DFT results

BiInO₃ in No. 62, +3% biaxial strain in the (001) plane, other dimensions held by DFT (PBE) -> E_strained − E_unstrained 20.20 meV/atom, average in-plane stress (tensile positive) 7.328 GPa